formula & space group & case & theory & electron affinity [eV] \\
\hline
C8H10K2N2Zn & C2/c, monoclinic & (11-1) surface, H termination above half a plane of H, H and C, from the bulk band edges & HSE06 & -0.09 \\